Q: What does r2SCAN+rVV10 give for Bi₂WO₄(TeO₃)₂ [C2/c, monoclinic]?
A: The mean Bader effective charge QB of Bi is 2.09 e, the mean Bader effective charge QB of W is 3.08 e, the mean Bader effective charge QB of Te is 2.40 e and the mean Bader effective charge QB of O is -1.21 e.

Q: What does r2SCAN meta-GGA give for La2MgNi3Ge4 [P-4m2]?
A: The mean Bader effective charge QB of La is 1.51 e, the mean Bader effective charge QB of Mg is 1.55 e, the mean Bader effective charge QB of Ni is -0.49 e and the mean Bader effective charge QB of Ge is -0.78 e.